Calculated properties

## rhombohedral LaAlO3 [R-3c, no. 167], Si(Al)–H(i) center
HSE06 results
pair binding energy (energy cost of separating the pair) for EF at the CBM: 0.23 eV